DFT (r2SCAN) gives a Ge_{Sc} center (site 1 of 3) in ordered Sc0.5In0.5N [No. 156] (substitution level 1/9) a lattice parameter a of 3.570 Å, a c lattice constant of 16.07 Å, an avg. dopant–NN distance (4 neighbors) of 1.902 Å and a relative change in volume per atom of -0.476 %.

DFT (r2SCAN) predicts that an In_{Zn} center (site 2 of 3) in ordered Mg0.5Zn0.5Se [No. 1] (substitution level 1/6) has a lattice parameter a of 4.175 Å, a b lattice parameter of 6.709 Å, a c lattice constant of 11.04 Å, an avg. dopant–NN distance (4 neighbors) of 2.744 Å and a relative change in volume per atom of 3.421 %.

DFT-PBEsol predicts that MgHg3Zn2Te6 [P3m1] has a lattice parameter a of 4.491 Å and a c lattice constant of 22.05 Å.

DFT (r2SCAN) predicts that an In_{Zn} center (site 1 of 2) in beta-zinc diphosphide (substitution level 1/8) has a lattice parameter a of 8.763 Å, a b lattice parameter of 7.314 Å, a c lattice constant of 7.730 Å, an avg. dopant–NN distance (4 neighbors) of 2.507 Å and a relative change in volume per atom of 2.568 %.

DFT (r2SCAN) gives Hf3SiC [No. 63] a lattice parameter a of 3.427 Å, a b lattice parameter of 11.05 Å, a c lattice constant of 8.671 Å, a ρ_calc of 11.65 g cm⁻³, an average nearest-neighbor distance ⟨dNN⟩ of 2.363 Å and a minimum interatomic distance of 2.256 Å.

r2SCAN+D3(BJ) gives a P_{Te} center (site 3 of 3) in zirconium tritelluride [No. 11] (substitution level 1/24) a lattice parameter a of 5.903 Å, a b lattice parameter of 3.904 Å, a c lattice constant of 10.26 Å, an avg. dopant–NN distance (4 neighbors) of 2.780 Å and a relative change in volume per atom of -0.101 %.

DFT (r2SCAN) gives FeCo3Pt [No. 11] a lattice parameter a of 5.755 Å, a b lattice parameter of 3.628 Å, a c lattice constant of 5.786 Å, a ρ_calc of 11.76 g cm⁻³, an average nearest-neighbor distance ⟨dNN⟩ of 2.468 Å and a conventional unit cell angle β of 91.12 degrees.

rev-vdW-DF2 predicts that zinc thiogallate [No. 8] has a lattice parameter a of 6.394 Å, a b lattice parameter of 3.698 Å, a c lattice constant of 12.15 Å, a ρ_calc of 3.911 g cm⁻³, an average nearest-neighbor distance ⟨dNN⟩ of 2.322 Å and an average distance between S and its 3 nearest neighbours of 2.374 Å. When ZnGa2S4 (defect chalcopyrite (uncertain)) is measured, the density is 3.8 g/cm³.